According to r2SCAN0, Li2BeF4 (space group Pbam) has a total magnetic moment per atom of 0.00 μ_B/atom.
According to r2SCAN, hexagonal intermetallic Pt2Sn3 (space group P6_3/mmc) has a ΔH_f of -0.45 eV per atom.